We ran MACE-MPA-0 (machine-learned potential) on cubic V$_{8}$N in #225 (remark: doubtful: the cell is unstable against strain in DFT) and found that its elastic stiffness c11 is 19.62 GPa, its elastic stiffness c12 is 198.1 GPa and its elastic stiffness c44 is 4.39 GPa. When tetragonal NiIn$_{6}$ in #123 is calculated with SevenNet-0 (machine-learned potential), the elastic stiffness c11 is 60.43 GPa, the elastic stiffness c12 is 45.54 GPa, the elastic stiffness c13 is 38.75 GPa, the elastic stiffness c33 is 54.70 GPa and the elastic stiffness c44 is -4.90 GPa. When BaPdTe in F-43m is calculated with PBEsol (remark: doubtful: the cell is unstable against strain in DFT), the elastic stiffness c11 is 105.1 GPa, the elastic stiffness c12 is 30.50 GPa and the elastic stiffness c44 is -21.92 GPa. When rhombohedral CaCd$_{2}$ZnTe$_{4}$ in #160 is calculated with PBEsol (remark: doubtful: the cell is unstable against strain in DFT), the elastic stiffness c11 is 49.17 GPa, the elastic stiffness c12 is 30.86 GPa, the elastic stiffness c13 is 26.71 GPa, the elastic stiffness c33 is 71.52 GPa and the elastic stiffness c44 is -18.91 GPa. When rhombohedral Pb$_{4}$SSe$_{2}$Te in #160 is calculated with GFN1-xTB (tight binding), the elastic stiffness c11 is 146.2 GPa, the elastic stiffness c12 is 53.24 GPa, the elastic stiffness c13 is 72.37 GPa, the elastic stiffness c33 is 83.86 GPa and the elastic stiffness c44 is 7.34 GPa. We ran MACE-MPA-0 (machine-learned potential) on tetragonal CdIr$_{2}$Ge$_{2}$ in #139 and found that its elastic stiffness c11 is 130.1 GPa, its elastic stiffness c12 is 121.4 GPa, its elastic stiffness c13 is 85.48 GPa, its elastic stiffness c33 is 149.9 GPa and its elastic stiffness c44 is -1.18 GPa. When tetragonal Au$_{3}$Hg$_{2}$ in #139 is calculated with PET-OMAD-S (machine-learned potential), the elastic stiffness c11 is 121.2 GPa, the elastic stiffness c12 is 121.8 GPa, the elastic stiffness c13 is 113.3 GPa, the elastic stiffness c33 is 123.4 GPa and the elastic stiffness c44 is 11.21 GPa. When trigonal AgLiCdO$_{2}$ in #156 is calculated with PBEsol (remark: doubtful: the cell is unstable against strain in DFT), the elastic stiffness c11 is 82.66 GPa, the elastic stiffness c12 is 90.54 GPa, the elastic stiffness c13 is 82.06 GPa, the elastic stiffness c33 is 138.4 GPa and the elastic stiffness c44 is -3.63 GPa. When cubic YZn$_{4}$Ag in #216 is calculated with PET-OMat-S (machine-learned potential) (remark: doubtful: the cell is unstable against strain in DFT), the elastic stiffness c11 is 40.61 GPa, the elastic stiffness c12 is 80.08 GPa and the elastic stiffness c44 is 8.57 GPa. When tetragonal CdZnPb$_{2}$Sb$_{4}$ in #82 is calculated with SevenNet-l3i5 (machine-learned potential), the elastic stiffness c11 is 40.54 GPa, the elastic stiffness c12 is 29.14 GPa, the elastic stiffness c13 is 32.10 GPa, the elastic stiffness c33 is 45.24 GPa and the elastic stiffness c44 is 10.03 GPa. We ran PET-OMat-S (machine-learned potential) on cubic Mn$_{7}$Pd in #229 and found that its elastic stiffness c11 is 98.29 GPa, its elastic stiffness c12 is 134.9 GPa and its elastic stiffness c44 is 92.68 GPa. When rhombohedral SrZnO$_{2}$ in #166 is calculated with rigid-ion Morse (force field) (remark: doubtful: it relaxed to a cell whose proportions differ from the given one's by over 8%), the elastic stiffness c11 is 54.07 GPa, the elastic stiffness c12 is 22.16 GPa, the elastic stiffness c13 is 34.85 GPa, the elastic stiffness c33 is 205.1 GPa and the elastic stiffness c44 is -36.25 GPa. We ran PET-OMat-S (machine-learned potential) on Sc₂VMoGa₂ in P4̄m2 (remark: doubtful: the cell is unstable against strain in DFT) and found that its elastic stiffness c11 is 95.39 GPa, its elastic stiffness c12 is 126.6 GPa, its elastic stiffness c13 is 72.42 GPa, its elastic stiffness c33 is 182.6 GPa and its elastic stiffness c44 is 54.32 GPa. When Na2LaAgI6 in P-3m1 is calculated with PBEsol, the elastic stiffness c11 is 6.70 GPa, the elastic stiffness c12 is 4.64 GPa, the elastic stiffness c13 is 0.98 GPa, the elastic stiffness c33 is 12.28 GPa and the elastic stiffness c44 is -0.52 GPa. When trigonal In$_{2}$Au$_{2}$Pd in #164 is calculated with PBEsol (remark: doubtful: the cell is unstable against strain in DFT), the elastic stiffness c11 is 117.2 GPa, the elastic stiffness c12 is 129.3 GPa, the elastic stiffness c13 is 73.86 GPa, the elastic stiffness c33 is 166.2 GPa and the elastic stiffness c44 is 21.97 GPa. We ran PET-OMat-S (machine-learned potential) on Mg2Ir2P in P4/mbm (remark: doubtful: the cell is unstable against strain in DFT) and found that its elastic stiffness c11 is 168.5 GPa, its elastic stiffness c12 is 230.9 GPa, its elastic stiffness c13 is 69.03 GPa, its elastic stiffness c33 is 169.0 GPa and its elastic stiffness c44 is 32.59 GPa. We ran MACE-MPA-0 (machine-learned potential) on TaIr2In in Fm-3m and found that its elastic stiffness c11 is 55.16 GPa, its elastic stiffness c12 is 232.7 GPa and its elastic stiffness c44 is 77.77 GPa. We ran PET-MAD-S 1.6 (machine-learned potential) on SrMg2Al2 in I4/mmm and found that its elastic stiffness c11 is 56.28 GPa, its elastic stiffness c12 is 9.60 GPa, its elastic stiffness c13 is 33.14 GPa, its elastic stiffness c33 is 60.05 GPa and its elastic stiffness c44 is -249.8 GPa. We ran PET-OMAD-S+D3(BJ) (machine-learned potential) on cubic Li$_{3}$VTe$_{4}$ in #215 and found that its elastic stiffness c11 is 24.19 GPa, its elastic stiffness c12 is 0.34 GPa and its elastic stiffness c44 is 0.06 GPa. We ran MACE-MPA-0 (machine-learned potential) on tetragonal Ta$_{2}$Au$_{3}$ in #129 (remark: doubtful: the cell is unstable against strain in DFT) and found that its elastic stiffness c11 is 218.4 GPa, its elastic stiffness c12 is 240.9 GPa, its elastic stiffness c13 is 183.8 GPa, its elastic stiffness c33 is 297.1 GPa and its elastic stiffness c44 is 71.13 GPa. When Rb3VSe4 in I-43m is calculated with PBEsol (remark: doubtful: the cell is unstable against strain in DFT), the elastic stiffness c11 is 36.81 GPa, the elastic stiffness c12 is 4.30 GPa and the elastic stiffness c44 is -5.30 GPa. When cubic LiCu$_{2}$Ge in #225 (in the unit cell of LiAg$_{2}$Ge) is calculated with PET-OMAD-S (machine-learned potential), the elastic stiffness c11 is 31.08 GPa, the elastic stiffness c12 is 23.86 GPa and the elastic stiffness c44 is -194.5 GPa. When tetragonal HfZrHg$_{2}$ in #99 is calculated with MACE-MPA-0 (machine-learned potential) (remark: doubtful: the cell is unstable against strain in DFT), the elastic stiffness c11 is 95.83 GPa, the elastic stiffness c12 is 103.0 GPa, the elastic stiffness c13 is 74.17 GPa, the elastic stiffness c33 is 105.8 GPa and the elastic stiffness c44 is 36.30 GPa. We ran PET-OMAD-S (machine-learned potential) on rhombohedral Ba$_{2}$PtSi in #160 and found that its elastic stiffness c11 is 59.47 GPa, its elastic stiffness c12 is 18.25 GPa, its elastic stiffness c13 is 0.06 GPa, its elastic stiffness c33 is 0.01 GPa and its elastic stiffness c44 is -0.01 GPa. When tetragonal WNi$_{3}$ in #139 is calculated with EAM (force field), the elastic stiffness c11 is 211.0 GPa, the elastic stiffness c12 is 292.8 GPa, the elastic stiffness c13 is 171.0 GPa, the elastic stiffness c33 is 216.5 GPa and the elastic stiffness c44 is 101.9 GPa. We ran EAM (force field) on TaNi2Cu in P4/mmm (remark: doubtful: the cell is unstable against strain in DFT) and found that its elastic stiffness c11 is 116.4 GPa, its elastic stiffness c12 is 138.7 GPa, its elastic stiffness c13 is 105.8 GPa, its elastic stiffness c33 is 107.3 GPa and its elastic stiffness c44 is 73.91 GPa. We ran SevenNet-0 (machine-learned potential) on tetragonal HfPt$_{5}$Al$_{4}$ in #123 (remark: doubtful: the cell is unstable against strain in DFT) and found that its elastic stiffness c11 is 168.2 GPa, its elastic stiffness c12 is 170.3 GPa, its elastic stiffness c13 is 174.2 GPa, its elastic stiffness c33 is 193.7 GPa and its elastic stiffness c44 is 9.56 GPa. When tetragonal BaLaRuO$_{4}$ in #107 is calculated with MACE-MPA-0 (machine-learned potential) (remark: doubtful: the cell is unstable against strain in DFT), the elastic stiffness c11 is 181.1 GPa, the elastic stiffness c12 is 106.5 GPa, the elastic stiffness c13 is 104.7 GPa, the elastic stiffness c33 is 130.9 GPa and the elastic stiffness c44 is -20.29 GPa. We ran PET-MAD-S 1.6 (machine-learned potential) on tetragonal Sr$_{2}$GeTe$_{2}$F$_{2}$ in #115 (remark: doubtful: the cell is unstable against strain in DFT) and found that its elastic stiffness c11 is 78.51 GPa, its elastic stiffness c12 is 24.21 GPa, its elastic stiffness c13 is 34.30 GPa, its elastic stiffness c33 is 64.06 GPa and its elastic stiffness c44 is -59.14 GPa. When rhombohedral CsSrP in #166 is calculated with PET-OMat-S (machine-learned potential), the elastic stiffness c11 is 27.63 GPa, the elastic stiffness c12 is 12.02 GPa, the elastic stiffness c13 is 15.79 GPa, the elastic stiffness c33 is 35.98 GPa and the elastic stiffness c44 is 8.48 GPa. When rhombohedral KClF$_{2}$ in #166 is calculated with PBEsol, the elastic stiffness c11 is 24.52 GPa, the elastic stiffness c12 is 13.51 GPa, the elastic stiffness c13 is 15.74 GPa, the elastic stiffness c33 is 29.87 GPa and the elastic stiffness c44 is -1.42 GPa. When MoAl4 in I4/m is calculated with PBEsol (remark: doubtful: the cell is unstable against strain in DFT), the elastic stiffness c11 is 124.4 GPa, the elastic stiffness c12 is 169.6 GPa, the elastic stiffness c13 is 93.17 GPa, the elastic stiffness c33 is 201.8 GPa and the elastic stiffness c44 is 50.10 GPa.